DFT results

* Cu2Al3 [P-3m1, trigonal], (11-20)-oriented surface, 8.2 Å slab: CHGNet 0.3.0 (machine-learned potential) γ_surf 0.73 J/m²
* K2HfH6 [P-62m]: PET-OMAD-S (machine-learned potential) average volume per atom 12.2 Å³ per atom
* Cs2TcF6 [P-3m1, trigonal], (11-20)-oriented surface, 12.4 Å slab: r²SCAN (remark: doubtful: the average over energy may be far from the value at the Fermi level itself, and can even change the other way) D(E) averaged from about 0.2 eV below to about 0.2 eV above E_F 1.825 states/eV per atom
* Cs2NiCl5 [I4mm, tetragonal]: PBEsol average volume per atom 31.6 Å³ per atom
* La5RuSn2 [Pbam, orthorhombic], (010)-oriented surface, 12.5 Å slab: r²SCAN+D3(BJ)+SOC E_vac − E_F 2.86 eV
* SnGe5 [Pmm2, orthorhombic], neutral Ge_{Sn}, 24-atom host supercell: HSE06 D(E) averaged from about 0.4 eV below to about 0.4 eV above E_F 0.024 states/eV per atom
* TiGe [Cmcm], (001) surface, 5.5 Å film: HSE06 D(E) averaged from about 0.2 eV below to about 0.2 eV above E_F 0.138 states/eV per atom
* ordered Sn0.25Ge0.75 [R-3, rhombohedral], (11-20)-oriented surface, 10.3 Å slab: LDA (remark: doubtful: it includes the strain energy of another functional's geometry) γ_surf 0.78 J/m²
* Fe6Co [R-3m, rhombohedral], neutral V_{Fe} (next to 8 Fe), 28-atom simulation cell, Co-rich chemical potentials: r²SCAN (remark: doubtful: it includes the strain energy of another functional's geometry) E_f 1.54 eV
* LiBaSb [P6_3/mmc, hexagonal], Zn_{Li}, substituted fraction x = 1/8: PET-OMat-S+D3(BJ) (machine-learned potential) substitution energy 1.03 eV
* CuO [P4_2/mmc, tetragonal], Ga_{Cu}, substituted fraction x = 1/16: PBEsol D(E) averaged from about 0.4 eV below to about 0.4 eV above E_F 0.561 states/eV per atom
* TiNbAl3Pt3 [Pmm2, orthorhombic]: HSE06 heat of formation -0.76 eV/atom